Computed values

formula & symmetry & method & calculated bandgap energy [eV] \\
\hline
GaBr & Cmcm, orthorhombic & HSE06 & 1.6 \\
KV3O6 & P1 & r2SCAN+U & 0.5 \\
LiCaN & F$\bar{4}$3m, cubic & r2SCANh & 3.4 \\
Cs$_2$AgBr$_4$ & P4/mmm, tetragonal & r2SCAN+rVV10 & 0.5 \\
K2Cu2TiSe4 & P42/mcm & HSE06 & 2.2 \\
Pb2V5O8(PO4)3 & P1 & r2SCAN+U & 1.3 \\
Eu2IBrF2 & P21/m & r2SCAN+rVV10 & 1.2 \\
Mn$_6$Pd$_3$Pt$_7$ & Pm$\bar{3}$m, cubic & r²SCAN & 0.0 \\